Task: estimate the transition-state theory on RPBE//r²SCAN+rVV10 result for the reaction GeCl4(g) → GeCl3* + Cl* (dissociative adsorption) at two neighbouring top atoms (bare Si and bare Si) on otherwise H-covered Si(111) (1.15 nm² cell) (remark: r2SCAN+rVV10 missed its lab check on barriers).
Answer: log10 of the rate of crossing the barrier in s⁻¹ (from the gas at 1 Torr, per free site, 400 °C) 0.2, log10 of the rate of crossing the barrier in s⁻¹ (from the gas at 1 Torr, per free site, 600 °C) 0.8, log10 of the rate of crossing the barrier in s⁻¹ (from the gas at 1 Torr, per free site, 800 °C) 1.2 and log10 of the rate of crossing the barrier in s⁻¹ (from the gas at 1 Torr, per free site, 1000 °C) 1.5

Q: What does transition-state theory on rev-vdW-DF2//r²SCAN+rVV10 give for the reaction SiH3CH3(g) → SiH2CH3* + H* (dissociative adsorption; SiH2CH3 goes to the Ge atom and H to the Si atom) at two bonded surface atoms (bare Si and bare Ge) on otherwise H-covered Si(110) (1.25 nm² cell) (remark: r2SCAN+rVV10 missed its lab check on barriers)?
A: The log10 of the rate of crossing the barrier in s⁻¹ (from the gas at 1 Torr, per free site, 400 °C) is 0.4, the log10 of the rate of crossing the barrier in s⁻¹ (from the gas at 1 Torr, per free site, 600 °C) is 0.7, the log10 of the rate of crossing the barrier in s⁻¹ (from the gas at 1 Torr, per free site, 800 °C) is 1.0, the log10 of the rate of crossing the barrier in s⁻¹ (from the gas at 1 Torr, per free site, 1000 °C) is 1.2, the log10 of the rate constant of crossing the barrier in s⁻¹ (from the adsorbed state, 400 °C) is 8.5 and the log10 of the rate constant of crossing the barrier in s⁻¹ (from the adsorbed state, 600 °C) is 9.4.

Q: What does transition-state theory on HSE06-D3(BJ)//r²SCAN+rVV10 with a CCSD(T) cluster correction give for the etch step (*O)3Si(SH) + HCl(g) → (*O)2SiCl(SH) + *OH (HCl breaking the Si-O back bond) on α-cristobalite SiO$_{2}$(101) surface with 4.9 single silanols/nm² (1.63 nm² slab model) (remark: r2SCAN+rVV10 missed its lab check on barriers)?
A: The log10 of the rate of crossing the barrier in s⁻¹ (from the gas at 1 Torr, per free site, 25 °C) is -25.4, the log10 of the rate of crossing the barrier in s⁻¹ (from the gas at 1 Torr, per free site, 250 °C) is -13.5, the log10 of the rate of crossing the barrier in s⁻¹ (from the gas at 1 Torr, per free site, 600 °C) is -7.1, the log10 of the rate constant of crossing the barrier in s⁻¹ (from the adsorbed state, 25 °C) is -21.8, the log10 of the rate constant of crossing the barrier in s⁻¹ (from the adsorbed state, 250 °C) is -7.0 and the log10 of the rate constant of crossing the barrier in s⁻¹ (from the adsorbed state, 600 °C) is 0.8.